Simulation summary

[LAK on r²SCAN geometries] amorphous ternary oxide containing gallium and zinc in a mole ratio of 2 to 1, Ga atom (bonded to 4 O at 1.81 to 1.88 Å), defect-free, quenched sample 4 (remark: such values missed their lab check; a learned potential made the glass): quadrupole coupling C_Q of ⁷¹Ga = -17.4 MHz
[HSE06 on r²SCAN geometries] amorphous ternary oxide containing gallium and zinc in a mole ratio of 5 to 1, Ga atom (bonded to 4 O and 1 H; to 4 O without the defect; 1.79 Å from the defect) at an O vacancy holding one H (charge -1; as H on metal; the missing O was bonded to 2 Ga and 1 Zn; nearest metals Ga at 1.6 Å, Ga at 1.6 Å, Zn at 2.3 Å, Ga at 2.9 Å and Ga at 3.1 Å) (remark: such values missed their lab check; a learned potential made the glass; metals trap two of the electrons): quadrupole coupling C_Q of ⁷¹Ga = -18.2 MHz
[DFT (r2SCAN)] amorphous Ga2O3, Ga atom (bonded to 5 O; 2.88 Å from the defect) at interstitial H (charge -1; as a hydroxyl; nearest metals Ga at 2.5 Å, Ga at 2.5 Å, Ga at 2.7 Å, Ga at 2.9 Å and Ga at 3.1 Å) (remark: such values missed their lab check; a learned potential made the glass; metals trap two of the electrons): quadrupole coupling C_Q of ⁷¹Ga = -21.3 MHz, field-gradient asymmetry η = 0.50
[HSE06 on r²SCAN geometries] amorphous ternary oxide containing gallium and zinc in a mole ratio of 1 to 1, Ga atom (bonded to 4 O; 3.97 Å from the defect) at interstitial H (charge -1; as a hydroxyl; nearest metals Ga at 2.5 Å, Zn at 2.6 Å, Zn at 2.7 Å, Ga at 2.7 Å and Ga at 3.6 Å) (remark: such values missed their lab check; a learned potential made the glass; metals trap two of the electrons; includes a lasting rearrangement of the glass): quadrupole coupling C_Q of ⁷¹Ga = -8.8 MHz
[LAK on r²SCAN geometries] amorphous In-Ga-Zn-O (In:Ga:Zn = 1:4:1), Ga atom (with a share of the trapped electrons; neighbours O at 1.93, 1.94 and 1.94 Å; nearest metal Ga at 2.42 Å; 5.1 Å from the defect) at an O vacancy holding one H (charge -1; as H on metal; the missing O was bonded to 2 Ga; nearest metals Ga at 1.9 Å, Ga at 2.3 Å, Zn at 2.6 Å, Ga at 2.9 Å and Zn at 3.0 Å) (remark: such values missed their lab check; a learned potential made the glass; metals trap two of the electrons, and in HSE06 such forms are almost never as stable as charge +1; the sign means little, as η is near 1): quadrupole coupling C_Q of ⁷¹Ga = -32.0 MHz, field-gradient asymmetry η = 0.94
[DFT (r2SCAN)] amorphous In-Ga-Zn oxide (In:Ga:Zn = 2:3:1), Ga atom (neighbours O at 1.82, 1.83 and 1.83 Å; H at 1.64 Å; nearest metal Ga at 3.14 Å; 1.64 Å from the defect) at an O vacancy holding two H (charge +2; as one H on metal and a hydroxyl; the missing O was bonded to 1 In and 2 Ga; nearest metals Ga at 1.9 Å, In at 2.1 Å, Ga at 2.5 Å, In at 3.1 Å and Ga at 3.5 Å) (remark: such values missed their lab check; a learned potential made the glass; the sign means little, as η is near 1): quadrupole coupling C_Q of ⁷¹Ga = 6.9 MHz, field-gradient asymmetry η = 0.99
[LAK on r²SCAN geometries] amorphous ternary oxide containing indium and gallium in a mole ratio of 1 to 5, Ga atom (bonded to 4 O; 3.83 Å from the defect) at an O vacancy holding one H (charge +1; as H on metal; the missing O was bonded to 1 In and 2 Ga; nearest metals Ga at 1.7 Å, In at 2.1 Å, Ga at 2.3 Å, Ga at 3.2 Å and Ga at 3.4 Å) (remark: such values missed their lab check; a learned potential made the glass): quadrupole coupling C_Q of ⁷¹Ga = -24.7 MHz
[HSE06 on r²SCAN geometries] amorphous In-Ga-Zn oxide (In:Ga:Zn = 1:2:1), Ga atom (bonded to 4 O and 1 H; to 4 O without the defect; 1.74 Å from the defect) at an O vacancy with one H 3.9 Å away (charge -1; as H on metal; the missing O was bonded to 2 Ga and 1 Zn; the metals nearest to the vacant site are Ga at 1.3 Å, Ga at 2.1 Å, In at 2.1 Å, Ga at 3.3 Å and Ga at 3.4 Å) (remark: such values missed their lab check; a learned potential made the glass; metals trap two of the electrons, and in HSE06 such forms are almost never as stable as charge +1): quadrupole coupling C_Q of ⁷¹Ga = -10.9 MHz
[r²SCAN with semicore states] amorphous In-Ga-Zn oxide (In:Ga:Zn = 1:3:6), Ga atom (bonded to 4 O at 1.82 to 1.91 Å), defect-free, quenched sample 6 (remark: such values missed their lab check; a learned potential made the glass): quadrupole coupling C_Q of ⁷¹Ga = 19.7 MHz
[HSE06 on r²SCAN geometries] amorphous ternary oxide containing indium and gallium in a mole ratio of 1 to 2, Ga atom (bonded to 4 O; 3.55 Å from the defect) at an O vacancy (charge 0; the missing O was bonded to 3 Ga; nearest metals Ga at 1.5 Å, In at 2.2 Å, Ga at 2.8 Å, Ga at 2.9 Å and Ga at 3.4 Å) (remark: such values missed their lab check; a learned potential made the glass; the sign means little, as η is near 1): quadrupole coupling C_Q of ⁷¹Ga = -18.2 MHz
[LAK on r²SCAN geometries] amorphous In-Ga-Zn-O (In:Ga:Zn = 3:2:1), Ga atom (bonded to 4 O at 1.82 to 1.87 Å) (the lower in coupling of 2 such), defect-free, quenched sample 6 (remark: such values missed their lab check; a learned potential made the glass; the sign means little, as η is near 1): quadrupole coupling C_Q of ⁷¹Ga = 10.3 MHz
[LAK on r²SCAN geometries] amorphous In-Ga oxide (In:Ga = 2:1), Ga atom (bonded to 5 O; 2.52 Å from the defect) at interstitial H (charge -1; as a hydroxyl; nearest metals Ga at 2.5 Å, In at 2.7 Å, In at 2.8 Å, In at 3.0 Å and In at 3.1 Å) (remark: such values missed their lab check; a learned potential made the glass; it may ionize in a larger cell; metals trap two of the electrons, and in HSE06 such forms are almost never as stable as charge +1; includes a lasting rearrangement of the glass): quadrupole coupling C_Q of ⁷¹Ga = 14.1 MHz
[LAK on r²SCAN geometries] amorphous In-Ga-Zn oxide (In:Ga:Zn = 2:1:3), Ga atom (bonded to 4 O at 1.84 to 1.88 Å), defect-free, quenched sample 6 (remark: such values missed their lab check; a learned potential made the glass): quadrupole coupling C_Q of ⁷¹Ga = 8.6 MHz
[LAK on r²SCAN geometries] amorphous ternary oxide containing gallium and zinc in a mole ratio of 1 to 2, Ga atom (bonded to 4 O; 3.68 Å from the defect) at an O vacancy (charge +2; the missing O was bonded to 1 Ga and 3 Zn; nearest metals Zn at 2.3 Å, Zn at 2.8 Å, Zn at 3.3 Å, Zn at 3.3 Å and Zn at 3.6 Å) (remark: such values missed their lab check; a learned potential made the glass; includes a lasting rearrangement of the glass): quadrupole coupling C_Q of ⁷¹Ga = -20.8 MHz
[HSE06 on r²SCAN geometries] amorphous In-Ga-Zn-O (In:Ga:Zn = 3:1:1), Ga atom (bonded to 4 O; 3.63 Å from the defect) at interstitial H (charge +1; as a hydroxyl; nearest metals Zn at 2.4 Å, Zn at 2.4 Å, In at 2.7 Å, In at 2.9 Å and Ga at 3.0 Å) (remark: such values missed their lab check; a learned potential made the glass): quadrupole coupling C_Q of ⁷¹Ga = 19.4 MHz
[LAK on r²SCAN geometries] amorphous In-Ga-Zn oxide (In:Ga:Zn = 2:1:1), Ga atom (bonded to 4 O; to 5 O without the defect; 2.67 Å from the defect) at interstitial H (charge -1; as a hydroxyl; nearest metals Ga at 2.4 Å, In at 2.5 Å, Ga at 2.7 Å, Zn at 2.7 Å and In at 2.7 Å) (remark: such values missed their lab check; a learned potential made the glass; metals trap two of the electrons, and in HSE06 such forms are almost never as stable as charge +1; includes a lasting rearrangement of the glass): quadrupole coupling C_Q of ⁷¹Ga = 10.2 MHz
[LAK on r²SCAN geometries] amorphous In-Ga-Zn-O (In:Ga:Zn = 2:1:2), Ga atom (bonded to 4 O at 1.82 to 1.88 Å) (the higher in coupling of 2 such), defect-free, quenched sample 5 (remark: such values missed their lab check; a learned potential made the glass): quadrupole coupling C_Q of ⁷¹Ga = 19.0 MHz